DFT results

r2SCAN with HSE06 band edges predicts that fluorine replacing oxygen (F_O) in rhombohedral ordered Mg0.5Hg0.5O (R-3m) (in equilibrium with the phases into which the crystal would decompose) has a defect formation energy at mid-gap of 1.03 eV. r2SCAN with HSE06 band edges predicts that F on O's site in FrSc(SeO4)2 (P-3) (site 2d at 1/3 2/3 0.13) has a trap level E_t − E_v (0/1-) of 3.12 eV and a trap depth E_c − E_t (0/1-) of 3.09 eV.